Computed values

With r2SCAN+rVV10, we obtain for thiophene adsorbed on bare anatase TiO2(101) (non-dissociative adsorption, θ = 0.86 nm⁻²) (remark: not checked against measurements) an electronic adsorption energy ΔE_ads, exothermic negative of -0.68 eV.